DFT results

formula; space group; system; method; remark; result
monoclinic VHfS₂Se₂; #8; 2D form, 1-layer slab; HSE06+D3(BJ); -; "density of electronic states g(E) within roughly 0.2 eV on either side of the Fermi level 0.186 states/eV per atom; spin polarisation in the vicinity of the Fermi level 50.98 %; largest local spin magnetic moment μ_spin 1.546 μ_B"
orthorhombic NbBr₂I₂; #71; -; HSE06+SOC; -; "calculated widest gap in the density of states around E_F 1.724 eV; calculated E_gap (HOMO-LUMO) 1.724 eV"
cubic AgPdSc₂ (110) surface; #225; 4.7 Å thick film; HSE; -; work function Φ 3.4 eV
Cu8Sn; I4/mmm; neutral Sn-on-Cu antisite (next to 10 Cu and 2 Sn), 27-atom cell; r²SCAN; -; density of electronic states g(E) within roughly 0.4 eV on either side of the Fermi level 0.296 states/eV per atom
tetragonal NiCuSrP₂ (100) surface; #119; 10.0 Å thick film; HSEsol; -; calculated energy band gap 0.0 eV
orthorhombic GeSi₅; #31; gallium-for-germanium substitution, 1-in-4 replacement; r²SCAN; -; energy of substitution 0.6 eV
rhombohedral Cu₂Ni₃Ru₂; #160; -; MACE-MPA-0 (machine-learned potential); -; "Hill shear modulus 92.72 GPa; Hill Young's modulus E_H 240.1 GPa; stiffness matrix element C11 365.8 GPa; stiffness matrix element C12 144.5 GPa; stiffness matrix element C13 108.1 GPa; stiffness matrix element C33 314.2 GPa"
rhombohedral LuCsTe₂ (112̄0) surface; #166; 6.6 Å thick film; PET-OMAD-S (machine-learned potential); -; surface formation energy 0.4 J/m2
CoPt3; R-3m; (11-20) surface, 4.1 Å film; optB88-vdW; doubtful: it includes the strain energy of another functional's geometry; surface formation energy 2.4 J/m2
orthorhombic AuRa₂O₃ (001) surface; #71; 20.1 Å thick film; GGA-PBEsol; doubtful; surface formation energy 0.5 J/m2
orthorhombic CuPt₂Co₂ (010) surface; #44; 7.2 Å thick film; HISS; doubtful: it includes the strain energy of another functional's geometry; surface formation energy 1.7 J/m2
hexagonal MoWS₄; #187; neutral sulfur-on-tungsten antisite defect, supercell size: 24 atoms, reference: pure elements; rVV10; -; E_f 5.4 eV